Simulation summary

YLuSi2O7 (C2), +2% uniaxial strain along [001] by MACE-MPA-0+D3(BJ) (machine-learned potential) -> cell volume per atom 13 A^3/atom
C5 Nb4 Ta1 (C2/m), ε_[010] = -1.5%, uniaxial by DFT-PBEsol -> cell volume per atom 11 A^3/atom